Computed values

formula & symmetry & system & theory & remark & mean atomic volume [A^3/atom] \\
\hline
Cd3B2Ge3C2 & P-6m2 & at 1.5 GPa & SevenNet-l3i5 (machine-learned potential) & - & 15.3 \\
ordered Ge₀.₅Si₀.₅O₂ & Cmmm & -0.75% uniaxial deformation along [100] & DFT (PBEsol) & - & 8.6 \\
ordered Zn₀.₅Cd₀.₅Fe₂O₄ & F-43m & - & DFT (PBEsol) & not the ground state & 11.0 \\
Fe1 Mn1 Ni6 & P4/mmm & biaxially strained by -0.75% in the (110) plane & MEAM (force field) & - & 11.2 \\
Bi2SbTe3 & P3m1 & - & DFT-LDA & - & 32.5 \\
ordered W₀.₅Mo₀.₅OS & P-6m2 & P = 6 GPa & vdW-DF2 & - & 14.6 \\
Nb1 S4 W1 & P-6m2 & - & DFT-LDA & - & 17.5 \\
Ba1 Bi1 Li1 & P-6m2 & - & DFT (PBE) & - & 34.0 \\